amorphous Si3N4 with 4.3×10¹⁴ cm⁻² NH2 and 4.3×10¹⁴ cm⁻² NH, reaction N-H* + Ru(PhEt)(Et-chd) → N-Ru(Et-chd)(PhEt·H)* (Ru(PhEt)(Et-chd) = (1-ethyl-1,4-cyclohexadiene)(ethylbenzene)ruthenium) at a full inhibitor layer of acetic acid (bound by AcOH + NH2* → C2H3O2* + NH3; 4.3 per nm²), less one molecule per cell,, A = 1.16 nm², P = 10 Pa by transition-state theory on r2SCAN+rVV10 (remark: not checked against measurements; a spectator ligand has slipped on or left its metal; an unconfirmed saddle; crowded by its periodic images; its edge-sharing tetrahedra may be unusually reactive; one patch of a glass that a learned potential made; the product can fall back, so it assumes a further step that takes 1 s; the slab has a lower form; with estimated vibrations) → log10(net TOF / s⁻¹) at 150 °C, without competing reactions -26.0, log10(net TOF / s⁻¹) at 250 °C, without competing reactions -24.0, log10(net TOF / s⁻¹) at 350 °C, without competing reactions -22.7
bare Cu(111), reaction [C4H9S]* + Si2Cl6 → Cl* + [C4H9S]Si(SiCl3)Cl2 at a full inhibitor layer of butanethiol (bound by BuSH → C4H9S* + ½ H2; 6.1 per nm²), less one molecule per cell,, 1.48 nm² cell, gas at 10 Pa by transition-state theory on rev-vdW-DF2//r2SCAN+rVV10 (remark: not checked against measurements; with estimated vibrations) → log10(net TOF / s⁻¹) at 250 °C, without competing reactions -16.7, log10(net TOF / s⁻¹) at 400 °C, without competing reactions -13.0, log10(net TOF / s⁻¹) at 550 °C, without competing reactions -10.6
amorphous Al2O3 with 7.2×10¹⁴ OH/cm², reaction O-[C3H9Si]* + MoO2Cl2 → O-MoO2Cl* + [C3H9Si]Cl at a full inhibitor layer of (diethylamino)trimethylsilane (bound by SiMe3(NEt2) + H* → SiC3H9* + C4H11N; 2.7 per nm²), less one molecule per cell,, A = 1.11 nm², P = 10 Pa by transition-state theory on rev-vdW-DF2//r2SCAN+rVV10 (remark: not checked against measurements; one patch of a glass that a learned potential made; the slab has a lower form; with estimated vibrations) → log10(net TOF / s⁻¹) at 250 °C, without competing reactions -5.3, log10(net TOF / s⁻¹) at 400 °C, without competing reactions -4.5, log10(net TOF / s⁻¹) at 550 °C, without competing reactions -4.0
amorphous SiO2 with 4.1×10¹⁴ OH/cm², reaction O-H* + SiMe2Cl2 → O-SiMe2Cl* + HCl (SiMe2Cl2 = dichlorodimethylsilane), A = 1.45 nm², P = 10 Pa by transition-state theory on ωB97M-V//r2SCAN+rVV10 (remark: r2SCAN+rVV10 missed its lab check on sticking probabilities; one patch of a glass that a learned potential made; the adsorbed and transition states count from slightly different forms of the surface; the reference surface relaxed to a lower form; the slab has a lower form) → log10(net TOF / s⁻¹) at 150 °C, without competing reactions -4.6, log10(net TOF / s⁻¹) at 250 °C, without competing reactions -3.9, log10(net TOF / s⁻¹) at 350 °C, without competing reactions -3.4, log10(net TOF / s⁻¹) at 450 °C, without competing reactions -3.1
bare ruthenium(0001), reaction MoO2Cl2 → MoOCl2* + O* at a full inhibitor layer of butanethiol (bound by BuSH → C4H9S* + ½ H2; 5.7 per nm²), A = 1.57 nm², P = 10 Pa by transition-state theory on rev-vdW-DF2//r2SCAN+rVV10 (remark: not checked against measurements; from a constrained structure, not a true saddle; the inhibitors move aside, over an unknown barrier; the product can fall back, so it assumes a further step that takes 1 s; the top may be a constrained point on the way into the layer; with estimated vibrations) → log10(net TOF / s⁻¹) at 250 °C, without competing reactions -15.5, log10(net TOF / s⁻¹) at 400 °C, without competing reactions -12.1, log10(net TOF / s⁻¹) at 550 °C, without competing reactions -10.7
amorphous HfO2 with 6.7×10¹⁴ OH/cm², reaction PH2(tBu) → C4H10P* + H* (by P-H scission, with the H going to the surface's O; PH2(tBu) = (tert-butyl)phosphine), A = 1.19 nm², P = 10 Pa by transition-state theory on optB88-vdW//r2SCAN+rVV10 (remark: r2SCAN+rVV10 missed its lab check on sticking probabilities; a by-product's leaving isn't counted; one patch of a glass that a learned potential made; other bonds change too; the product can fall back, so it assumes a further step that takes 1 s) → log10(net TOF / s⁻¹) at 150 °C, without competing reactions -13.4, log10(net TOF / s⁻¹) at 250 °C, without competing reactions -13.4, log10(net TOF / s⁻¹) at 350 °C, without competing reactions -13.5, log10(net TOF / s⁻¹) at 450 °C, without competing reactions -13.5
bare W(110), reaction Hf(OtBu)4 → Hf(OtBu)3* + OtBu* (Hf(OtBu)4 = tetrakis(tert-butoxo)hafnium) at a full inhibitor layer of butanal (bound by butanal → C4H7O* + ½ H2; 4.0 per nm²), less one molecule per cell,, 1.48 nm² cell, gas at 10 Pa by transition-state theory on rev-vdW-DF2//r2SCAN+rVV10 (remark: not checked against measurements; from a constrained structure, not a true saddle; with estimated vibrations) → log10(net TOF / s⁻¹) at 150 °C, without competing reactions -33.7, log10(net TOF / s⁻¹) at 250 °C, without competing reactions -28.7, log10(net TOF / s⁻¹) at 350 °C, without competing reactions -25.3
bare TiN(100), reaction Mo(NtBu)2(NMe2)2 → Mo(NtBu)2(NMe2)* + NMe2* (Mo(NtBu)2(NMe2)2 = bis(tert-butylimido)bis(dimethylamido)molybdenum) at a full inhibitor layer of trimethoxy(propyl)silane (bound by Si(nPr)(OMe)3 → SiC5H13O2* + CH3O*; 1.7 per nm²), less one molecule per cell,, 1.78 nm² cell, gas at 10 Pa by transition-state theory on r2SCAN+rVV10 (remark: not checked against measurements; from a constrained structure, not a true saddle; with estimated vibrations) → log10(net TOF / s⁻¹) at 150 °C, without competing reactions -10.3, log10(net TOF / s⁻¹) at 250 °C, without competing reactions -9.7, log10(net TOF / s⁻¹) at 350 °C, without competing reactions -9.3